Computed values

Q: What does optB88-vdW//rev-vdW-DF2 give for cleavage of bromine from surface-bound SiH₂Br, with SiH₂ and Br both staying adsorbed, on Mo₅Si₃(110) terminated by silicon (remark: the same calculation in rev-vdW-DF2 missed its lab check)?
A: The activation barrier from the adsorbed reactant is 0.76 eV.

Q: What does optB88-vdW on rev-vdW-DF2 geometries give for an ordered monolayer of the thiol C12H23F3S (R-SH → RS* + H*, R = 12,12,12-trifluorododecyl, H* on a surface anion) on bare AlN(10-10) (2.59 molecules per nm², 2 per cell) (remark: not checked against measurements)?
A: The reaction energy per molecule (from the uncoated surface and the gas, negative if favourable) is -4.38 eV.

Q: What does rev-vdW-DF2 give for the band of the bend of OH bonded to three Hf (mixed with the antisymmetric Mo-O stretch of O bonded to Hf and Mo; motion of the slab's own bonds; the lower in wavenumber of 2 such; one mode per cell) at the reacting site after the step O-H* + O-MoO2Cl* → (O)2MoO2* + HCl (earlier: MoO2Cl2 binds at O-H and loses Cl as HCl) on hydroxylated monoclinic HfO2(-111), with 2.3 terminal OH and 2.3 bridging OH per nm² (1.3 nm² cell) (remark: not checked against measurements; other bonds also changed, which the equation doesn't show; the product may have lower forms; less sure, as it couples to atoms that were held)?
A: The infrared intensity (per cell, field normal to the surface) is 0.8 km/mol.

Task: estimate the PW6B95-D3(BJ)//ωB97X-D3(BJ) result for the reactant complex (RC) for the ligand-exchange reaction Al(C₂H₅)(CH₃)₂ + Zn(C₂H₅)₂ → Al(C₂H₅)₂(CH₃) + Zn(C₂H₅)(CH₃) in the gas phase (multiplicity = 1) (remark: not checked against measurements).
Answer: enthalpy at 298 K relative to the separated reactants -47.9 kJ/mol

Task: estimate the RPBE//r2SCAN+rVV10 result for the reaction Zr* + 4 F* + 2 H2(g) → Zr vacancy + ZrH2F2(g) + 2 HF(g) at a top Zr atom (originally bonded to 6 F) on β-ZrF₄ (-111) surface (lateral cell area of 1.80 nm²) (remark: r2SCAN+rVV10 missed its lab check on which materials etch).
Answer: overall reaction energy per atom removed 4.87 eV

Task: estimate the binary-encounter-Bethe (BEB) theory on G0W0 levels//ωB97X-D3(BJ) result for gaseous CoCp(NH3) (name: ammine(cyclopentadienyl)cobalt) (remark: not checked against measurements).
Answer: total electron-impact ionization cross section at 8 eV 0.682 Å², total electron-impact ionization cross section at 10 eV 1.91 Å², total electron-impact ionization cross section at 12 eV 3.06 Å², total electron-impact ionization cross section at 15 eV 5.52 Å², total electron-impact ionization cross section at 20 eV 9.55 Å² and total electron-impact ionization cross section at 30 eV 15.6 Å²

Q: What does hybrid DFT (HSE06) give for Fe_ad on free-standing ML h-BN (remark: such sites, shapes and spins missed their lab check)?
A: The net spin moment (charge +1) is 3 μB, the distance from the Fe atom to its nearest neighbour, N (charge +1) is 2.28 Å, the Bader charge of the Fe atom (charge +1) is 0.82 e, the net spin moment (charge 0) is 4 μB, the distance from the Fe atom to its nearest neighbour, B (charge 0) is 3.99 Å and the Bader charge of the Fe atom (charge 0) is 0.03 e.

Q: What does DFT (r2SCAN) give for an O atom (bonded to 1 In and 2 Zn; to 2 In and 2 Zn without the defect; 1.66 Å from the defect) at interstitial H (charge +1; as a hydroxyl; nearest metals Zn at 2.3 Å, Zn at 2.5 Å, In at 2.8 Å, In at 2.8 Å and In at 3.0 Å) in amorphous In-Zn oxide (In:Zn = 1:3) (remark: not checked against measurements; a learned potential made the glass; includes a lasting rearrangement of the glass; without the cell's charged background, about 0.2 eV higher per unit of positive charge; with the core hole its sign may differ)?
A: The initial-state O 1s binding-energy shift (relative to its element's mean in the defect-free film) is -0.55 eV and the initial-state O 1s binding-energy shift (relative to the same atom without the defect) is -0.45 eV.